* Sn on In's site with added F near the interface of amorphous HfO2 on amorphous In2O3, 3.0 Å into the amorphous In2O3 from interface 1: TASK (remark: one site in one model; a metastable level in HSE06; the glass itself may hold the carrier; the same calculation in HSE06 missed its lab check) thermodynamic transition level ε(+1/0) relative to the valence band maximum of amorphous In₂O₃ 0.04 eV